HISS run on In5NP4 (R3m), (11-20) surface, 8.1 Å film finished: VBM depth below vacuum = 5.99 eV
r2SCAN run on Ba2HgO2Br2 (C2/m), (010) surface, 8.5 Å film finished: VBM depth below vacuum = 5.36 eV
PBEsol run on Ge2Si (Cmc21), (110) surface, 11.8 Å film, hydrogen-capped finished: VBM depth below vacuum = 4.42 eV
HISS run on Cl2Li (100) (P-1, No. 2), 7.0 Å thick finished: VBM depth below vacuum = 8.80 eV
HSE12s+SOC run on H2HfSe (R-3m, No. 166), atomically thin sheet, 2-layer stack finished: VBM depth below vacuum = 6.02 eV
r2SCAN run on AlGaSe3, Sn dopant on a Ga site in a sheet, 1 in every 6 substituted finished: VBM depth below vacuum = 5.91 eV
r2SCAN+D4 run on AsBeLi (11-20) (P63mc, No. 186), 9.6 Å thick finished: VBM depth below vacuum = 4.15 eV
SCAN+rVV10 run on half-Heusler AsCdNa (110), 13.8 Å thick finished: VBM depth below vacuum = 3.75 eV
mBEEF run on CoPTe (100) (Pca21, No. 29), 5.8 Å thick finished: VBM depth below vacuum = 5.09 eV
vdW-DF2 run on Cl5NiRb2 (100) (I4mm, No. 107), 7.0 Å thick finished: VBM depth below vacuum = 6.69 eV
r2SCAN+D4 run on HgMgTe3Zn (010) (Cm, No. 8), 4.5 Å thick finished: VBM depth below vacuum = 5.64 eV
r2SCAN run on Al2Ga3N2Sb3 (010) (Cm, No. 8), 7.7 Å thick finished: VBM depth below vacuum = 4.95 eV